First-principles data

| Compound | Space group | Theory | Shortest Sc–Zr distance [Å] | Shortest Sc–In distance [Å] | Smallest zirconium–zirconium separation d_min [Å] |
|---|---|---|---|---|---|
| In2 Sc3 Zr3 | Pmmm | DFT-r2SCAN | 3.15 | 3.16 | 3.16 |